Computed values

## tetragonal Sc<sub>5</sub>Ge<sub>2</sub>As (I4/mcm)
r2SCAN results
average atomic basin volume of scandium from Bader analysis: 13.5 Å³
average atomic basin volume of germanium from Bader analysis: 28.3 Å³
average atomic basin volume of arsenic from Bader analysis: 33.4 Å³

## Eu2PdSi3 (P6/mmm)
r2SCAN results
electric field gradient V<sub>zz</sub> at Pd: 16.8 ×10²¹ V/m²
asymmetry parameter of the electric field gradient at Pd: 0.00
magnitude of C<sub>Q</sub>(Pd): 268 MHz
highest zero-field quadrupole resonance frequency of the Pd nuclei: 80.5 MHz
electric field gradient V<sub>zz</sub> at Si: -1.70 ×10²¹ V/m²
asymmetry parameter of the electric field gradient at Si: 0.40

## SrThP2 (R-3m)
r2SCAN+rVV10 results
Th–P nearest-neighbor distance: 2.92 angstrom
Sr–P nearest-neighbor distance: 3.12 angstrom

## rhombohedral K<sub>4</sub>TlCe<sub>3</sub>Se<sub>8</sub> (R-3m)
r2SCAN+rVV10 results
electron occupation of the 3p subshell per potassium atom: 6.0
normalized first moment of the occupied K 3p projected density of states about E<sub>F</sub>: -13.90 eV
electron occupation of the 6s subshell per thallium atom: 1.5
normalized first moment of the occupied Tl 6s projected density of states about E<sub>F</sub>: -5.21 eV
electron occupation of the 6p subshell per thallium atom: 1.3
electron occupation of the 5d subshell per cerium atom: 1.9

## Ti3NbIn2 (Cmmm)
r2SCAN results
⟨q<sub>Bader</sub>⟩(Ti): 0.91 e
⟨q<sub>Bader</sub>⟩(Nb): -0.75 e
⟨q<sub>Bader</sub>⟩(In): -0.99 e

## rhombohedral Ba<sub>2</sub>EuB<sub>6</sub>O<sub>12</sub> (R-3)
r2SCAN results
B–O nearest-neighbor distance: 1.32 angstrom
Eu–O nearest-neighbor distance: 2.50 angstrom
Ba–O nearest-neighbor distance: 2.79 angstrom

## cubic EuRh<sub>3</sub>C (Pm-3m)
r2SCAN results
intraband plasma frequency: 2.91 eV
√⟨v_F²⟩: 1.79 ×10⁵ m/s
product of electrical resistivity ρ and carrier mean free path λ: 15.8 ×10⁻¹⁶ Ω m²

## tetragonal Pd<sub>2</sub>TeO<sub>6</sub> (P4<sub>2</sub>/mnm)
HSE06 results
theoretical band gap: 0.0 eV

## tetragonal TaNb<sub>4</sub>C<sub>4</sub> (I4/m)
r2SCAN results
absorption cross section per unit volume of a small sphere in water from 400 to 700 nm: 13 μm²/μm³
absorption cross section per unit volume of a small sphere in water from 700 to 1350 nm: 4.4 μm²/μm³

## cubic ZnAl<sub>3</sub> (Pm-3m)
r2SCAN results
average atomic basin volume of zinc from Bader analysis: 17.3 Å³
average atomic basin volume of aluminum from Bader analysis: 15.1 Å³

## orthorhombic Ba<sub>4</sub>LaTa<sub>10</sub>O<sub>30</sub> (Imm2)
r2SCAN results
PDOS(E<sub>F</sub>) of barium 5d orbitals per eV per atom of Ba: 0.011
PDOS(E<sub>F</sub>) of lanthanum 5d orbitals per eV per atom of La: 0.063
PDOS(E<sub>F</sub>) of lanthanum 4f orbitals per eV per atom of La: 0.044
PDOS(E<sub>F</sub>) of tantalum 5d orbitals per eV per atom of Ta: 0.40
PDOS(E<sub>F</sub>) of oxygen 2p orbitals per eV per atom of O: 0.010

## tetragonal Y<sub>2</sub>IrInC (P4/mmm)
r2SCAN results
electric field gradient V<sub>zz</sub> at Y: -12.0 ×10²¹ V/m²
asymmetry parameter of the electric field gradient at Y: 0.83
electric field gradient V<sub>zz</sub> at In: -11.0 ×10²¹ V/m²
asymmetry parameter of the electric field gradient at In: 0.00
magnitude of C<sub>Q</sub>(In): 206 MHz
highest zero-field quadrupole resonance frequency of the In nuclei: 34.4 MHz

## hexagonal K<sub>3</sub>IrO<sub>3</sub> (P6<sub>3</sub>/mmc)
HSE06 results
theoretical direct gap E<sub>g</sub>^dir: 2.57 eV
bandgap calculated with spin–orbit coupling (SOC): 2.53 eV
theoretical lowest direct bandgap including spin-orbit interaction: 2.53 eV

## monoclinic ScPaVO<sub>6</sub> (C2)
r2SCAN results
E<sub>f</sub>: -3.4 eV per atom

## Th (Im-3m)
r2SCAN results
⟨q<sub>Bader</sub>⟩(Th): 0.00 e

## tetragonal Sr<sub>2</sub>IrBiN (P4/mmm)
r2SCAN+rVV10 results
ε<sub>2</sub> at 3 eV excluding the intraband (Drude) term: 8.0
ε<sub>2</sub> at 5 eV excluding the intraband (Drude) term: 5.9

## Sr3InGe3 (C2/m)
r2SCAN results
⟨q<sub>Bader</sub>⟩(Sr): 1.32 e
⟨q<sub>Bader</sub>⟩(In): -0.14 e
⟨q<sub>Bader</sub>⟩(Ge): -1.27 e

## monoclinic cesium tin chloride (P2<sub>1</sub>/c)
r2SCAN+rVV10 results
E_above_hull: 0.0 meV/atom
cohesive energy: 3.36 eV per atom
density: 3.59 g cm⁻³
formation energy with SOC: -1.719 eV per atom
observed: density 3.45 g/cm³ (monoclinic, single crystal, directly measured density)

## monoclinic K<sub>2</sub>TiS<sub>3</sub> (C2/c)
r2SCAN+rVV10 results
modulus of rigidity: 12.4 GPa
tensile modulus: 32.8 GPa
Poisson's ratio: 0.32
density: 2.37 g cm⁻³
K: 29.4 GPa
Ranganathan–Ostoja-Starzewski anisotropy index: 2.8

## triclinic Fe<sub>2</sub>Ti<sub>3</sub>P<sub>6</sub>O<sub>24</sub>Te (P1)
r2SCAN+U results
average atomic basin volume of iron from Bader analysis: 11.3 Å³
average atomic basin volume of titanium from Bader analysis: 7.7 Å³
average atomic basin volume of phosphorus from Bader analysis: 2.8 Å³
average atomic basin volume of oxygen from Bader analysis: 15.3 Å³
average atomic basin volume of tellurium from Bader analysis: 14.7 Å³

## orthorhombic Ba<sub>2</sub>NiPdIn<sub>4</sub> (Amm2)
r2SCAN results
elastic constant C<sub>44</sub>: 23.1 GPa
elastic constant C<sub>55</sub>: 20.3 GPa
elastic constant C<sub>66</sub>: 40.6 GPa

## tetragonal HfTa<sub>5</sub>B<sub>4</sub> (P4/m)
r2SCAN results
⟨q<sub>Bader</sub>⟩(Hf): 1.08 e
⟨q<sub>Bader</sub>⟩(Ta): 0.89 e
⟨q<sub>Bader</sub>⟩(B): -1.38 e

## cubic lanthanum trihydride
r2SCAN results
electron DOS effective mass: 3.2 m0
N<sub>C</sub> (300 K): 1.4e+20 cm^-3
energy difference between the first and second conduction bands: 0.00 eV
hole effective mass: 0.24 m0
m<sub>dh</sub>*: 0.23 m0
effective valence band density of states (300 K): 2.8e+18 cm^-3

## orthorhombic TlFe<sub>2</sub>Se<sub>2</sub> (Cmcm)
r2SCAN results
modulus of rigidity: 19.5 GPa
tensile modulus: 50.7 GPa
Poisson's ratio: 0.30
density: 7.22 g cm⁻³
K: 42.2 GPa
Ranganathan–Ostoja-Starzewski anisotropy index: 0.19

## orthorhombic Cr<sub>3</sub>Pt<sub>5</sub> (Cmmm)
r2SCAN results
Cr–Pt nearest-neighbor distance: 2.69 angstrom

## triclinic PdIrSe<sub>6</sub> (P-1)
HSE06 results
highest Se on-site moment magnitude within atom-centered spheres: 0.20 μB

## Cs3NbBr7 (Cm)
r2SCAN+rVV10 results
electron effective mass m*: 6.60 m0

## triclinic C<sub>14</sub>H<sub>14</sub>CdO<sub>8</sub> (P-1)
r2SCAN+rVV10 results
electric field gradient V<sub>zz</sub> at Cd: -6.74 ×10²¹ V/m²
asymmetry parameter of the electric field gradient at Cd: 0.23

## orthorhombic HfZrFe<sub>10</sub> (Pmmm)
r2SCAN results
N(E<sub>F</sub>): 0.48 per eV per atom

## monoclinic Ti<sub>6</sub>NS<sub>2</sub> (C2/m)
r2SCAN results
V/N: 14 Å^3/atom

## tetragonal Sc<sub>2</sub>RhSi<sub>2</sub> (P4/mbm)
r2SCAN results
closest Si–Si contact distance: 2.41 angstrom
Rh–Si nearest-neighbor distance: 2.46 angstrom
Sc–Si nearest-neighbor distance: 2.70 angstrom

## triclinic Sr<sub>10</sub>Co<sub>2</sub>Fe<sub>3</sub>Mo<sub>5</sub>O<sub>30</sub> (P-1)
r2SCAN+U results
electric field gradient V<sub>zz</sub> at Co: 10.2 ×10²¹ V/m²
asymmetry parameter of the electric field gradient at Co: 0.22
magnitude of C<sub>Q</sub>(Co): 104 MHz
highest zero-field quadrupole resonance frequency of the Co nuclei: 22.1 MHz